## Cu(111) (clean surface), reaction SiMe2(tBu)(NMe2) → SiMe2(tBu)* + NMe2* (SiMe2(tBu)(NMe2) = (tert-butyl)(dimethylamino)dimethylsilane), 0.88 nm² cell
optB88-vdW//r2SCAN+rVV10 results
remark: not checked against measurements
reaction energy from the separated reactants to the adsorbed products: -0.15 eV

## non-crystalline SiO2 with 4.1 surface OH groups per square nanometer, reaction [C2HN3]H* + RuO4 → [C2HN3]ORuO2(OH)* at a full inhibitor layer of 1,2,4-triazole (bound by triazole + OH* → C2H2N3* + H2O; 3.4 per nm²), less one molecule per cell,, 1.45 nm² cell
rev-vdW-DF2//r2SCAN+rVV10 results
remark: not checked against measurements; one patch of a glass that a learned potential made; the slab has a lower form
reaction energy from the separated reactants to the adsorbed products: -1.38 eV

## the reaction Hdmap* → dmap* + H* on Ni/Si-terminated NiSi(111), Hdmap: 1-dimethylamino-2-propanol, dmap: 1-dimethylamino-2-propoxide
optB88-vdW//rev-vdW-DF2 results
remark: not checked against measurements
energy of reaction with all species adsorbed separately: -1.48 eV

## 2×1-reconstructed Si(100) with both atoms of each dimer terminated by one H apiece, reaction [C4H10O3P]* + Ru(tmm)(CO)3 → [C4H10O3P]Ru(tmm)(CO)2* + CO (Ru(tmm)(CO)3 = tricarbonyl(trimethylenemethane)ruthenium) at a full inhibitor layer of butylphosphonic acid (bound by BuPO3H2 + H* → PC4H10O3* + H2; 5.1 per nm²), less one molecule per cell,, 1.18 nm² cell
HSE06-D3(BJ)//r2SCAN+rVV10 results
remark: not checked against measurements
reaction energy from the separated reactants to the adsorbed products: 1.95 eV
energy of the separated products relative to the separated reactants: 1.55 eV

## reaction Ti(N(CH3)2)3Cp(NH)* → Ti(N(CH3)2)2Cp(NH)* + N(CH3)2* on N/Ti-terminated TiN(100)
r2SCAN+rVV10//rev-vdW-DF2 results
remark: this method puts whole depositions too far uphill
energy of reaction with all species adsorbed separately: -1.39 eV

## CH3CH2OH(ads) → CH3CH2O(ads) + H(ads) on the Rh(111) surface
RPBE//rev-vdW-DF2 results
remark: not checked against measurements
energy of reaction with all species adsorbed separately: -0.02 eV

## reaction Mo((CH3)3CN)2(N(CH3)2)2* → Mo((CH3)3CN)2(CH3NCH2)(N(CH3)2)* + H* on Mo(110)
RPBE//rev-vdW-DF2 results
remark: this method puts whole depositions too far uphill
energy of reaction with all species adsorbed separately: -1.12 eV

## W(110) (clean surface), reaction C2H5S* → C2H5* + S* at a full inhibitor layer of ethanethiol (bound by EtSH → C2H5S* + ½ H2; 6.1 per nm²), 1.48 nm² cell
r2SCAN+rVV10 results
remark: this method missed its lab check on layers' densities and losses; other bonds change too; the products may lie far above their lowest places
ΔE_rxn (adsorbed products): -0.42 eV

## NiAl(110) with 1.1 Cl per nm² on the terrace, etch step *NiCl + *Cl → NiCl2(g) (the Ni is an adatom, and takes Cl from the terrace), 0.92 nm² cell
rev-vdW-DF2//r2SCAN+rVV10 results
remark: not checked against measurements; the open-shell product is less sure
reaction energy to the separated products: 2.89 eV
product desorption energy, starting from its lowest-energy adsorption mode found: 3.03 eV

## Ru(0001) (clean surface), reaction Hf(OtBu)4 → C16H35HfO4* + H* (by C-H scission; Hf(OtBu)4 = tetrakis(tert-butoxo)hafnium) at a full inhibitor layer of trimethoxy(propyl)silane (bound by Si(nPr)(OMe)3 → SiC6H15O3* + ½ H2; 1.9 per nm²), 1.57 nm² cell
r2SCAN+rVV10 results
remark: not checked against measurements; the inhibitors move aside, over an unknown barrier
reaction energy from the separated reactants to the adsorbed products: -0.29 eV

## otherwise adsorbate-free Si(001)-(2×1), reaction H* + H* → H2(g) (recombinative desorption) at neighbouring atoms of two dimers in one row (Si-H and C-H), 2.36 nm² cell
rev-vdW-DF2//r2SCAN+rVV10 results
remark: not checked against measurements; a state with two lone dangling bonds may have a lower, spin-polarized form
reaction energy to the separated products: 1.62 eV
ΔEr to the adsorbed product state, prior to desorption: 1.57 eV
desorption energy of the volatile product: 0.06 eV

## *AlFI3 → *AlFI2 + *I on Al3Ti(110) (Al-terminated)
r2SCAN+rVV10//rev-vdW-DF2 results
remark: this method puts whole depositions too far uphill
energy of reaction with all species adsorbed separately: -0.93 eV

## the reaction Rh(CH3CH(CH2)CH3)Cl2* + H* → RhCl2* + CH3CH(CH3)CH3* on Al/Rh-terminated RhAl(110)
rev-vdW-DF2 results
remark: this method puts whole depositions too far uphill
energy of reaction with all species adsorbed separately: -0.55 eV

## Cu2O(100) with 5.6 bridging OH/nm² (model of native copper oxide), reaction O-H* + RuCpEt(CO)2 → O-Ru(C5H5)(CO)2* + C2H6 (RuCpEt(CO)2 = dicarbonyl(cyclopentadienyl)(ethyl)ruthenium), 1.43 nm² cell
rev-vdW-DF2//r2SCAN+rVV10 results
remark: not checked against measurements
reaction energy from the separated reactants to the adsorbed products: -0.52 eV
energy of the separated products relative to the separated reactants: -0.48 eV
ΔE_des (gaseous product): 0.04 eV

## the reaction H2* + O* → OH* + H* on Mo/N-terminated β-Mo2N(001)
RPBE//rev-vdW-DF2 results
remark: not checked against measurements
energy of reaction with all species adsorbed separately: -0.04 eV

## non-crystalline Al2O3 with 7.2 surface OH groups per square nanometer, reaction [C6H6N]* + MoCp2H2 → H* + [C6H6N]MoH(C5H5)2 (MoCp2H2 = bis(cyclopentadienyl)dihydridomolybdenum) at a full inhibitor layer of aniline (bound by aniline + OH* → C6H6N* + H2O; 4.5 per nm²), less one molecule per cell,, 1.11 nm² cell
optB88-vdW//r2SCAN+rVV10 results
remark: not checked against measurements; one patch of a glass that a learned potential made; the slab has a lower form
energy of the separated products relative to the separated reactants: 1.64 eV

## the reaction CH2CH* + O* → CH2C* + OH* on Ir(111)
RPBE//rev-vdW-DF2 results
remark: not checked against measurements
energy of reaction with all species adsorbed separately: -0.22 eV

## Ru(0001) surface covered by disordered RuO2 with 3.8 OH/nm² (Ru native-oxide model), reaction O-H* + MoOCl4 → O-MoOCl3* + HCl, 1.57 nm² cell
optB88-vdW//r2SCAN+rVV10 results
remark: not checked against measurements; its electronic state is in doubt; one patch of a glass that a learned potential made; other bonds change too
reaction energy from the separated reactants to the adsorbed products: -1.72 eV
energy of the separated products relative to the separated reactants: -1.20 eV
ΔE_des (gaseous product): 0.52 eV

## the reaction cyclo[CH(SiCl3)CHCHCHCH]* → (Cp)* + SiCl3* on Si-terminated NbSi2(10-12)
optB88-vdW//rev-vdW-DF2 results
remark: not checked against measurements
energy of reaction with all species adsorbed separately: -0.21 eV

## Co/Si-terminated CoSi(100): SiHOC(CH3)(CHC(CH3)(O))* -> SiOC(CH3)(CHC(CH3)(O))* + H*
rev-vdW-DF2 results
remark: not checked against measurements
energy of reaction with all species adsorbed separately: 0.27 eV

## C2H5(ads) → CH3CH(ads) + H(ads) on the Co(0001) surface
r2SCAN+rVV10//rev-vdW-DF2 results
remark: not checked against measurements
energy of reaction with all species adsorbed separately: 0.13 eV

## surface decomposition of SiF2CH3* to SiFCH3* + F* on the Si termination of tetragonal-phase MoSi2(112)
optB88-vdW//rev-vdW-DF2 results
remark: not checked against measurements
energy of reaction with all species adsorbed separately: -0.04 eV

## surface reaction SiI2OC(CH3)(CHC(CH3)(O))(ads) → acac(ads) + SiI2(ads) on MnP-type RhSi(011) with Si termination (lattice parameters b < a < c), acac: acetylacetonate
rev-vdW-DF2 results
remark: not checked against measurements
energy of reaction with all species adsorbed separately: 0.44 eV

## TiO2 glass, reaction Ti-O + NH3 → Ti-NH2 + H-O of one molecule with one Ti-O bond, at one 1.82 Å bond picked as typical, with the attacked Ti bonded to 5 O, and the leaving O to 2 Ti at an angle of 146° to the bond
rev-vdW-DF2 on r2SCAN+rVV10 geometries results
remark: the same calculation in r2SCAN+rVV10 missed its lab check on reaction energies; a learned potential made the glass; other bonds change too; the search is unsure in glasses with a metal; the attacked bond doesn't fully break
ΔrE relative to the infinitely separated molecule and glass, negative if exoergic: 1.58 eV